r²SCAN run on NbFe6Ge6 in P6/mmm, (11-20) surface finished: work function Φ = 4.2 eV
r²SCAN run on hexagonal Hf₆CoGa₂ in #189, (101̄0) surface finished: work function Φ = 4.1 eV
r2SCAN+rVV10 run on tetragonal ErPbH in #129, (001) surface finished: work function Φ = 4.9 eV
r²SCAN run on tetragonal TaCo₂Al₅ in #139, (114) surface, no spin finished: work function Φ = 4.7 eV
r²SCAN run on V-phase Ti₄Ni₄Si₇, (501) surface, no spin finished: work function Φ = 4.4 eV
r²SCAN run on cubic Ti₆PtSb in #200, (312) surface finished: work function Φ = 3.5 eV
r²SCAN run on orthorhombic Ti₅Co in #63, (112) surface, no spin finished: work function Φ = 3.4 eV
r²SCAN run on orthorhombic MgRh₂P in #62, (201) surface finished: work function Φ = 4.3 eV
r²SCAN run on tetragonal DyV₂Ga₄ in #139, (112) surface finished: work function Φ = 4.1 eV
r²SCAN run on PrFeCo4 in P-6m2, (11-21) surface finished: work function Φ = 3.7 eV
r²SCAN run on Zr5CuSn3 in P63/mcm, (11-22) surface finished: work function Φ = 3.9 eV
GGA-PBEsol run on TaB in Cmcm, (010) surface, another cut finished: work function Φ = 4.3 eV [expt.: TaB (Cmcm): work function = 2.89 eV]